{"formula": "monoclinic HgCd2I6", "sg": "#9", "xc": "DFT (PBE)", "magnetic moment [μB/atom]": 0.00}
{"formula": "tetragonal VGa", "sg": "#123", "xc": "r2SCAN meta-GGA", "density [g/cm³]": 6.98, "energy above competing phases [meV/atom]": -36, "cohesive energy [eV/atom]": 4.06, "states at Fermi level [per eV per atom]": 0.50}